Crystal	Symmetry	System	Theory	Calculated energy band gap [eV]
ZrCoSi	No. 62	(001) face, 14.1-Å-thick slab	SG4	0.00